- Ni2SnSb (P-6m2): r2SCAN+rVV10 V/N 17 Å³ per atom
- rutile (TiO2): PBEsol ⟨ε∞⟩ 7.882, directionally averaged long-wavelength refractive index 2.808, Δn (ne − no) 0.253 [measured: electronic permittivity = 7.33 (rutile, low temperature), refractive index = 2.903 (rutile, at 589 nm, higher of two principal indices), size of the birefringence = 0.2869 (rutile, at 589 nm, 298 K)]
- YCu2Al3 (P6/mmm), shear strain of +4.5% between the [0001] and [11-20] directions: r2SCAN (remark: without LO-TO splitting) highest phonon wavenumber at q = 0 (without LO–TO splitting) 472 cm^-1
- Li4ZnAs2 (R-3m): PET-MAD-S 1.6 (machine-learned potential) (remark: without LO-TO splitting) highest phonon wavenumber at q = 0 (without LO–TO splitting) 373 cm^-1
- PtPbS2Se (C2/m): rVV10 average of the 4 shortest interatomic distances from the Pb site 2.635 Å
- ordered Ge0.25Si0.75 (Pmmn), +3% (001) biaxial strain: HSE06 computed bandgap energy 0.6 eV
- TaNb3N4 (Cmm2): optPBE-vdW computed bandgap energy 0.0 eV
- ordered Sn0.2Ge0.6Si0.2 (Imm2): HSE06 V/N 24 Å³ per atom